Computed values

Compound  Case  Theory  Remark  Log10 of the uptake rate on Cu(111) over that on SiOCH (150 °C)  Log10 of the uptake rate on Cu(111) over that on SiOCH (250 °C)  Log10 of the uptake rate on Cu(111) over that on SiOCH (350 °C)
bare Cu(111) versus methylated amorphous SiO2 (a model of SiOCH), with 2.8 Si-CH3 and 1.4 OH per nm²  initial uptake of triisobutylaluminium with no inhibitor, precursor at 10 Pa  transition-state theory on r2SCAN+rVV10 (no better than guessing on published processes)  this method missed its lab check on sticking probabilities; first steps on ideal surfaces, not a film's selectivity; one patch of a glass that a learned potential made; the slab may have a lower form; this approach missed its lab check on selectivity; uptake on Cu(111) may be too high  0.0  0.0  0.0